First-principles data

r²SCAN gives a self-trapped hole polaron in strontium beryllium nitride SrBe2N2 in #140 a self-trapping energy of 0.11 eV, a level energy relative to the VBM (E − E_VBM) of 0.76 eV and a strain energy of the distorted lattice of 0.65 eV.
r²SCAN predicts that a self-trapped hole polaron in monoclinic Dy2O3 in #12 has a self-trapping energy of 0.50 eV, a level energy relative to the VBM (E − E_VBM) of 1.83 eV and a strain energy of the distorted lattice of 1.33 eV.
r²SCAN predicts that an excess electron self-trapped as a small polaron in strontium nickel fluoride SrNiF6 in #166 has a self-trapping energy of 1.05 eV, a trap level below the conduction band edge of 2.18 eV, a strain energy of the distorted lattice of 1.13 eV and a migration barrier of 0.33 eV.
r²SCAN gives a self-trapped hole polaron in Ag2 F2 O6 Se2 Zr1 in #64 a self-trapping energy of 0.61 eV, a level energy relative to the VBM (E − E_VBM) of 1.49 eV, a strain energy of the distorted lattice of 0.88 eV and a migration barrier of 0.25 eV.